Simulation summary

formula	method	minimum atom–atom distance between film and substrate [Å]
Pnma MoO3(100) on Fd-3m C(110)	r²SCAN+rVV10	1.39